DFT results

tetragonal CoS4ScV in P4122 by r2SCAN+rVV10 => formation energy per atom -1.3 eV/atom
YIr2O6 in P-31m by DFT (r2SCAN) => ρ_calc 8.43 g/cm3, decomposition energy ΔEd (compound minus competing phases) 70 meV/atom, atomisation energy per atom 5.59 eV/atom
monoclinic Hg3Te4Tl2 in C2/c by r2SCAN+rVV10 => G 13 GPa, modulus of elasticity 32 GPa
monoclinic ordered FeGe0.5Si0.5 in P21 by DFT (r2SCAN) => formation energy per atom -0.1 eV/atom
tetragonal C4NiTaTcW2Zr3 in P4mm by DFT (PBEsol) => bulk elastic modulus 268 GPa
TiO(CO3) in P-1 by r2SCAN+rVV10 => theoretical Eg 2.3 eV
BiUO4 in R-3m by hybrid DFT (HSE06) => atomic volume 13 A^3/atom
SrCoMoN3 in Cc by DFT (r2SCAN) => net spin moment 0.0 μB/atom
CaSn2 in R-3m by DFT (PBEsol) => formation energy per atom -0.5 eV/atom
BaIr2Al2 in I4/mmm by DFT (r2SCAN) => atomic volume 20 A^3/atom
triclinic In3O4 in P-1 by DFT (r2SCAN) => ρ_calc 7.08 g/cm3, decomposition energy ΔEd (compound minus competing phases) 72 meV/atom, atomisation energy per atom 4.34 eV/atom, density of states at the Fermi level 0.03 per eV per atom
rhombohedral CaIr3 in R3m by DFT (r2SCAN) => atomic volume 17 A^3/atom
orthorhombic CaCrSb in Pnma by r2SCAN+rVV10 => net spin moment 0.0 μB/atom
tetragonal MnNV in P4/nmm by DFT (r2SCAN) => highest magnetic moment on any atom 2.62 Bohr magnetons, saturation magnetisation μ_0M_s 0.00 T, Fermi-level spin polarization magnitude 0.00 %
spinel trinickel tetrasulfide by DFT (r2SCAN) => formation energy per atom -0.5 eV/atom [expt.: formation enthalpy -301.2 kJ/mol, or -0.446 eV/atom (298 K)]
cubic CMnNb3Zn2 in Fd-3m by DFT (PBEsol) => formation energy per atom -0.3 eV/atom
triclinic Mo2NiO7 in P-1 by r2SCAN+U+rVV10 (remark: the magnetic order is undecided) => highest magnetic moment on any atom 1.70 Bohr magnetons, saturation magnetisation μ_0M_s 0.00 T, energetic preference for ferromagnetism over the lowest-lying alternative ordering 0.0 meV per magnetic atom
rhombohedral F2Ni6O5 in R-3m by HSE06+D3 => theoretical smallest direct band-gap energy Eg,dir 4.89 eV, ρ_calc 6.30 g/cm3, decomposition energy ΔEd (compound minus competing phases) 37 meV/atom
cubic rhenium mononitride in F-43m by DFT (r2SCAN) => ρ_calc 13.80 g/cm3, atomisation energy per atom 5.71 eV/atom, density of states at the Fermi level 0.784 per eV per atom
rhombohedral CuSi3 in R-3m by DFT (r2SCAN) => net spin moment 0.0 μB/atom
hexagonal Cr2CsO6Os in P63/mcm by r2SCAN+U (remark: the magnetic order is undecided) => highest magnetic moment on any atom 2.43 Bohr magnetons, saturation magnetisation μ_0M_s 0.00 T, energetic preference for ferromagnetism over the lowest-lying alternative ordering -48 meV per magnetic atom
monoclinic LiLuO6ScTa in Pc by an optimally tuned hybrid (PBE-based) => tuned fraction of short-range exact exchange 27.2 %, position variance ⟨r²⟩ − ⟨r⟩² of the tuning Wannier function 1.07 Å²
hexagonal Al3Bi4Ta3 in P6/mmm by r2SCAN+rVV10 => atomic volume 25 A^3/atom
ZrSi2N4 in Pbam by DFT (r2SCAN) => formation energy per atom -1.2 eV/atom
triclinic CoLa2Sb3 in P-1 by r2SCAN+rVV10 => net spin moment 0.0 μB/atom
tetragonal B2Ir5Sc2Ti in P4/mbm by DFT (r2SCAN) => formation energy per atom -1.0 eV/atom
O1-cobalt(IV) oxide by r2SCAN+U+rVV10 => highest magnetic moment on any atom 1.04 Bohr magnetons, saturation magnetisation μ_0M_s 0.00 T, energetic preference for ferromagnetism over the lowest-lying alternative ordering -20.1 meV per magnetic atom
Ti2WO7 in P21 by r2SCAN+rVV10 => formation energy per atom -2.9 eV/atom
Al2RhO5 in P4/mmm by DFT (r2SCAN) => atomic volume 11 A^3/atom
orthorhombic Ba2Mn2O5 in Ama2 by DFT (r2SCAN) => highest magnetic moment on any atom 3.01 Bohr magnetons, saturation magnetisation μ_0M_s 0.00 T, energetic preference for ferromagnetism over the lowest-lying alternative ordering -138 meV per magnetic atom
hexagonal phosphorus(III) iodide in P63 by r2SCAN+rVV10 => atomic volume 39 A^3/atom
NaBeNi4Al6O18 in P21/m by DFT (r2SCAN) => atomisation energy per atom 5.48 eV/atom